HSE06 ΔSCF on r²SCAN+rVV10 geometries gives an N atom (bonded to 2 C and Al, and to Hf of the surface; one of 2 alike) of intact adsorbed Al(NMe2)3 on OH-terminated m-HfO2(-111) (terminal OH: 2.3 nm⁻², bridging OH: 2.3 nm⁻²) (adsorbate coverage of 0.76 per nm²) (remark: its lab check passed, but had no case like this) a core-level N 1s binding energy (from the vacuum level of the adsorbate-free surface, calibrated to one measured line) of 403.03 eV. PBEsol ΔSCF on r²SCAN+rVV10 geometries gives a surface N atom (bonded to 3 Si; 2.0 Å below the adsorbate-free surface's top heavy atom; one of 2 alike) beside intact adsorbed CO on clean β-Si3N4(10-10) surface (adsorbate coverage of 0.76 per nm²) (remark: its lab check passed, but had no case like this; a bond of the surface opens) a core-level N 1s binding energy (from the vacuum level of the adsorbate-free surface, calibrated to one measured line) of 403.46 eV and a core-level N 1s binding-energy shift (relative to the substrate's own line) of -0.20 eV. PBEsol ΔSCF on r²SCAN+rVV10 geometries predicts that an N atom (in a molecule with no bond to the surface; bonded to 2 C and Mo; one of 2 alike) of intact adsorbed Mo(NtBu)2(NMe2)2 on α-cristobalite SiO2(101) with OSiMe3 and OH coverages of 2.4 and 2.4 nm⁻² (adsorbate coverage of 0.61 per nm²) (remark: its lab check passed, but had no case like this; one of several forms of this termination) has a core-level N 1s binding energy (from the vacuum level of the adsorbate-free surface, calibrated to one measured line) of 402.41 eV. PBEsol ΔSCF on r²SCAN+rVV10 geometries predicts that an N atom (bonded to H, C and Si) of intact adsorbed SiH2(NHtBu)2 on bare Si(100), with buckled dimers (p(2×2)) (coverage 0.42 per nm²) (remark: its lab check passed, but had no case like this; at best metastable, as a reacted form is lower) has a core-level N 1s binding energy (from the vacuum level of the adsorbate-free surface, calibrated to one measured line) of 403.42 eV. HSE06 ΔSCF on r²SCAN+rVV10 geometries predicts that an N atom (in C6H18HfN3; bonded to 2 C and Hf; one of 3 alike) of the adsorbed product of the step O-H* + Hf(NMe2)4 → O-Hf(NMe2)3* + HNMe2 on hydroxylated wurtzite ZnO(10-10), with 3.0 terminal OH, 3.0 bridging OH and 3.0 H2O per nm² (coverage 0.75 per nm²) (remark: its lab check passed, but had no case like this; the product may have lower forms) has a core-level N 1s binding energy (from the vacuum level of the adsorbate-free surface, calibrated to one measured line) of 402.02 eV. PBEsol ΔSCF on r²SCAN+rVV10 geometries gives an N atom (bonded to 2 O and La of the surface) of reacted NF3 (split into NO (with O from the slab, on La and O) and 3 × F (on La)) on bare hexagonal La2O3(0001) (coverage 0.83 per nm²) (remark: its lab check passed, but had no case like this; other products may be lower; a little less sure, as it converged slowly) a core-level N 1s binding energy (from the vacuum level of the adsorbate-free surface, calibrated to one measured line) of 407.17 eV. r²SCAN ΔSCF on r²SCAN+rVV10 geometries predicts that an N atom (bonded to H, and to Ti of the surface) of intact adsorbed NH on bare TiN(100) (coverage 0.86 per nm²) (remark: its lab check passed, but had no case like this; a bond of the surface opens) has a core-level N 1s binding energy (from the Fermi level, calibrated to one measured line) of 395.89 eV, a core-level N 1s binding-energy shift (relative to the substrate's own line) of -1.33 eV, an initial-state part of the N 1s shift (relative to the substrate's own line) of -1.75 eV and a final-state (screening) part of the N 1s shift (relative to the substrate's own line) of 0.42 eV. r²SCAN ΔSCF on r²SCAN+rVV10 geometries gives an N atom (in C9H24N3Zr; bonded to 2 C and Zr; one of 2 alike) of reacted Zr(NEtMe)4 (split into C9H24N3Zr (on Mo and O) and C3H8N (on Mo)) on Mo(110)-(2×1)-O (θ = 1/2, 3-fold hollow sites) (adsorbate coverage of 0.55 per nm²) (remark: its lab check passed, but had no case like this; other products may be lower) a core-level N 1s binding energy (from the Fermi level, calibrated to one measured line) of 397.53 eV. r²SCAN ΔSCF on r²SCAN+rVV10 geometries predicts that an N atom (bonded to H, C and Si) of intact adsorbed SiH2(NHtBu)2 on adsorbate-free Cu(111) (adsorbate coverage of 0.67 per nm²) (remark: its lab check passed, but had no case like this) has a core-level N 1s binding energy (from the Fermi level, calibrated to one measured line) of 398.29 eV.